Calculated properties

Bi1 P2 Y3 (P-3m1, #164) by DFT-r2SCAN => density of states within about 0.4 eV of the Fermi level 0.205 states/eV per atom
O9 Sr3 Ta2 Ti1 (P-3m1, #164), -2.4% [11-20] uniaxial strain by DFT-r2SCAN => density of states within about 0.4 eV of the Fermi level 0.227 states/eV per atom, energy relative to the unstrained cell 5.577 meV/atom, uniaxial stress, positive in tension -5.876 GPa
Ag13 In3 (Amm2, #38), -1% [100] uniaxial strain by HISS => density of states within about 0.4 eV of the Fermi level 0.250 states/eV per atom
Ir1 La2 O5 (I4/m, #87), biaxial ε∥ = +0.8%, (100) plane by DFT-PBEsol => density of states within about 0.4 eV of the Fermi level 0.588 states/eV per atom, energy relative to the unstrained cell 1.321 meV/atom, mean in-plane stress, positive in tension 1.882 GPa
Hf1 Sn2 Ti3 (P-6m2, #187) by optB88-vdW => density of states within about 0.4 eV of the Fermi level 0.928 states/eV per atom
Sc2Ta2BC2 (P1) by OFR2 => density of states within about 0.4 eV of the Fermi level 0.399 states/eV per atom
Cu1 In1 Se2 (C2/m, #12), 50% unlike-species pairs, P2/m ordering by DFT-r2SCAN => density of states within about 0.4 eV of the Fermi level 0.407 states/eV per atom
NbB (Pnma) by DFT-PBEsol => density of states within about 0.4 eV of the Fermi level 0.232 states/eV per atom, shear modulus (Hill average) 210.0 GPa, Young's modulus (Hill average) 503.4 GPa, Poisson's ratio (Hill average) 0.199, longitudinal speed of sound in a polycrystal 8.537 km/s, transverse speed of sound in a polycrystal 5.236 km/s
Pd6 Ta7 (R-3m, #166), using the Ta7Ag6 cell parameters by DFT-PBEsol => density of states within about 0.4 eV of the Fermi level 0.918 states/eV per atom
Ta3SnO8 (P2) by DFT-PBEsol => density of states within about 0.4 eV of the Fermi level 0.370 states/eV per atom
Cr1 N1 (I4/mmm, #139), -3% [100] uniaxial strain by DFT (LDA) => density of states within about 0.4 eV of the Fermi level 0.816 states/eV per atom, largest spin moment on one atom 1.630 μB; vs measured: unstrained Cr1 N1 (phase not stated): ordered moment 2.36 μB (for Cr, 4.2 K, low-temperature distorted phase, neutron diffraction)
As1 Mn1 Ni2 (P4/mmm, #123) by vdW-DF => density of states within about 0.4 eV of the Fermi level 0.624 states/eV per atom, largest spin moment on one atom 3.048 μB
Cu2 Ge1 Te3 (Fdd2, #43) by GAM => density of states within about 0.4 eV of the Fermi level 0.234 states/eV per atom
Ca1 Cu4 Mg1 Sb4 Sr2 (C2/m, #12), biaxial ε∥ = +1%, (001) plane by DFT-HSE06 => density of states within about 0.4 eV of the Fermi level 0.054 states/eV per atom
Pt1 S4 Sn1 (I41md, #109) by r²SCAN-L => density of states within about 0.4 eV of the Fermi level 0.584 states/eV per atom
Ga1 In2 N3 Ni9 (P-3m1, #164) by DFT (LDA) => density of states within about 0.4 eV of the Fermi level 0.502 states/eV per atom
Ge2 Ni4 Si2 Ti3 (Immm, #71), biaxial ε∥ = +2%, (001) plane by MVS => density of states within about 0.4 eV of the Fermi level 0.520 states/eV per atom
B1 Fe3 (Pnma, #62), +1.5% [001] uniaxial strain by DFT-PBEsol => density of states within about 0.4 eV of the Fermi level 1.014 states/eV per atom, spin polarisation near the Fermi level 10.32 %, largest spin moment on one atom 2.083 μB, energy relative to the unstrained cell 1.751 meV/atom, uniaxial stress, positive in tension 3.772 GPa
Co1 Ge1 La1 (P4/nmm, #129), (001)-layered antiferromagnetic order by DFT-r2SCAN (remark: doubtful: it relaxed to a cell whose proportions differ from the given one's by over 8%) => density of states within about 0.4 eV of the Fermi level 0.647 states/eV per atom, largest spin moment on one atom 1.469 μB, energy relative to the ferromagnetic start 5.94 meV per Co atom
C1 Sn5 (Fmmm, #69) by SG4 => density of states within about 0.4 eV of the Fermi level 0.322 states/eV per atom
Be1 Cu2 Pb1 Se4 (Fmm2, #42) by mBEEF => density of states within about 0.4 eV of the Fermi level 0.430 states/eV per atom
Ba1 Zn2 (Imma, #74) by DFT-HSE06 => density of states within about 0.4 eV of the Fermi level 0.601 states/eV per atom, shear modulus (Hill average) 7.36 GPa, Young's modulus (Hill average) 20.24 GPa, Poisson's ratio (Hill average) 0.375, longitudinal speed of sound in a polycrystal 2.590 km/s, transverse speed of sound in a polycrystal 1.157 km/s
Bi1 S4 Tl2 Y1 (Imma, #74) by DFT-PBEsol => density of states within about 0.4 eV of the Fermi level 0.272 states/eV per atom, energy relative to the P2/m order with 46% unlike pairs 116.5 meV/atom
Pt3 S3 Se5 Sn1 (Pm, #6), biaxial ε∥ = +1%, (001) plane by rev-vdW-DF2 => density of states within about 0.4 eV of the Fermi level 0.215 states/eV per atom, energy relative to the unstrained cell 1.886 meV/atom, mean in-plane stress, positive in tension 1.365 GPa